DFT results

[r2SCAN on HSE06 geometries] monoclinic ZrO2, substitutional La on the Zr site next to substitutional Cl on the O site, charge +1, spin 1/2, on the O site with 3 Zr at a mean 2.09 Å, about C1 symmetry, nucleus: O with 3 Zr at 2.03 to 2.18 Å, 2.65 Å from the atom with the most spin (remark: this charge is never the stable one; in a test radical the isotropic part was over 25% off the all-electron value): isotropic hyperfine parameter a for ¹⁷O = -10.7 MHz, ¹⁷O anisotropic hfi parameter (A∥ − a)/2 = -9.59 MHz
[HSE06] α-Al2O3, substitutional Mg on the Al site next to substitutional Ga on the Al site, charge +1, spin 1, about C1 symmetry, nucleus: O with 3 Al at 1.83 to 1.92 Å and 1 Mg at 1.96 Å, 4.24 Å from the atom with the most spin: isotropic hyperfine parameter a for ¹⁷O = -5.42 MHz, ¹⁷O anisotropic hfi parameter (A∥ − a)/2 = -7.63 MHz, atomic spin population (Voronoi partitioning) = 0.085 electrons, net s-electron spin within the atom's projector augmented-wave sphere = 0.002 electrons, spin-up minus spin-down p occupation in the atom's PAW sphere = 0.076 electrons
[r2SCAN on HSE06 geometries] baddeleyite-type HfO2, substitutional Ti on the Hf site next to substitutional Sc on the Hf site, charge 0, spin 1/2, about C1 symmetry, nucleus: O with 3 Hf at 2.03 to 2.16 Å, 2.85 Å from the atom with the most spin (remark: a lower, rearranged state exists; in a test radical the isotropic part was over 25% off the all-electron value): isotropic hyperfine parameter a for ¹⁷O = -7.83 MHz, ¹⁷O anisotropic hfi parameter (A∥ − a)/2 = -8.29 MHz
[HSE06] ordered Hf0.5Zr0.5O2 [Pc, no. 7], H interstitial defect next to substitutional Ga on the Hf site, polar orthorhombic phase, Hf and Zr in alternate (001) planes, charge -1, spin 1/2, about C1 symmetry, nucleus: O with 1 Ga at 1.87 Å, 1 Hf at 2.08 Å and 1 Zr at 2.13 Å, 1.87 Å from the atom with the most spin (remark: this charge is never the stable one): isotropic hyperfine parameter a for ¹⁷O = -57.7 MHz, ¹⁷O anisotropic hfi parameter (A∥ − a)/2 = -8.86 MHz, oxygen-17 quadrupole coupling constant (QCC) = -3.31 MHz, EFG asymmetry parameter η = 0.68, atomic spin population (Voronoi partitioning) = 0.056 electrons, net s-electron spin within the atom's projector augmented-wave sphere = 0.007 electrons